Simulation summary

Crystal, Case, Theory, Remark, Core-level N 1s binding-energy shift (relative to N bonded to 2 C and Ga in gaseous Ga(NMe2)3) [eV], Initial-state part of the N 1s shift (relative to N bonded to 2 C and Ga in gaseous Ga(NMe2)3) [eV], Final-state (screening) part of the N 1s shift (relative to N bonded to 2 C and Ga in gaseous Ga(NMe2)3) [eV]
"SiO₂(101) (α-cristobalite, single SiOH: 4.9 nm⁻²)", "N atom (bonded to 2 C and Ga; accepting an H bond from O; one of 2 alike) of intact adsorbed Ga(NMe2)3, coverage 0.61 per nm²", r2SCAN ΔSCF on r2SCAN+rVV10 geometries, "not checked against measurements; at best metastable, as a reacted form is lower", 0.51, 1.05, -0.54